Within HSE06, Li1 Pt1 Sn1 Y1 (No. 216) is found to have a computed minimum direct band gap of 1.638 eV.
Ge3SiO8 (Pmmm) was studied in DD-RSH-CAM, where its computed minimum direct band gap equals 6.267 eV.
In4Al2AsSb5 (P3m1) was studied in HSE12s, where its computed minimum direct band gap equals 0.302 eV.
Within B3LYP, Ba4 Po1 Te3 (No. 221) is found to have a computed minimum direct band gap of 2.655 eV.
AlBP2 (P3m1) (at 6 GPa) was studied in HSE12, where its computed minimum direct band gap equals 2.552 eV.
Ag1 Al1 Cd2 Te4 (No. 121) was studied in DD-RSH-CAM, where its computed minimum direct band gap equals 1.976 eV.
Within r²SCAN, ordered Zn0.5Hg0.5GeO3 (No. 146) is found to have a computed minimum direct band gap of 1.350 eV.
ordered In0.25Al0.5Ga0.25P0.5Sb0.5 (No. 6) was studied in HISS, where its computed minimum direct band gap equals 1.117 eV and its hole effective mass mh* harmonically averaged over directions equals 0.250 mₑ.
Ca1 O4 Sc2 (No. 227) was studied in revM06, where its computed minimum direct band gap equals 7.881 eV.
InAlPAs (Pmm2) (+0.75% uniaxial strain along [001]) was studied in HSE06, where its computed minimum direct band gap equals 1.617 eV, its strain energy equals 0.295 meV per atom and its stress along the uniaxial loading direction (positive for tension) equals 0.522 GPa.
Ca1 O4 W1 (No. 88) (uniaxial strain ε = +1% along [001]) was studied in HSE06, where its computed minimum direct band gap equals 5.833 eV, its strain energy equals 0.411 meV per atom and its stress along the uniaxial loading direction (positive for tension) equals 0.980 GPa.
Within DD-r2SCANH, NaSbO2 (C2/c) is found to have a computed minimum direct band gap of 3.290 eV.